At the r2SCAN, at 300 K with vibrations level, hexagonal ZrMnGe [P6̄2m, #189] shows a volume at 300 K with vibrations by r2SCAN of 17.33 Å³ per atom.